ordered Ba0.75Ca0.25S in No. 123; GGA-PBEsol; bulk modulus: 48 GPa
Y2GeS in R-3m; mBEEF; volume: 23.8 Å³ per atom